First-principles data

## an N vacancy near the interface of Al2O3 on Al0.25Ga0.75N(0001), 4.0 Å into the Al0.25Ga0.75N from interface 1, the Ga face, (0001), of Al0.25Ga0.75N against Al2O3, at a site bonded to 2 Al + 2 Ga
HSE06 results
remark: one site in one model; this method missed its lab check
isotropic HFCC (69Ga) of the atom with the largest spin population, charge state 0: 1453.5 MHz

## an N vacancy near the interface of Si3N4 on the polar faces of GaN, 6.0 Å into the GaN from interface 2, the N face, (000-1), of GaN against Si3N4, at a site bonded to 4 Ga
HSE06 results
remark: one site in one model; this method missed its lab check
isotropic HFCC (69Ga) of the atom with the largest spin population, charge state +2: 47.6 MHz

## O-vacancy defect near the interface between SiO₂ and GaN(11̄00), site with 1 Ga and 1 Si neighbors in amorphous SiO₂, 0.7 Å away from interface 2
HSE06 results
remark: one site in one model; this method missed its lab check
isotropic HFCC (69Ga) of the atom with the largest spin population, charge state +1: 4583.5 MHz

## near-interface Ga dangling bond with three As back-bonds at HfO₂/GaAs(110), 0.9 Å into GaAs from interface 1 (top (110) face of GaAs, in contact with HfO₂)
HSE06 results
remark: one site in one model; this method missed its lab check
isotropic HFCC (69Ga) of the atom with the largest spin population, charge state 0: 2035.5 MHz

## V_N near the interface of coherently strained Al₀.₂₅Ga₀.₇₅N on GaN(0001), 1.6-Å depth in GaN relative to interface 1, (0001) (Ga-polar) GaN face adjoining Al₀.₂₅Ga₀.₇₅N, bonded to 4 Ga atoms
HSE06 results
remark: one site in one model; this method missed its lab check
isotropic HFCC (69Ga) of the atom with the largest spin population, charge state 0: 839.8 MHz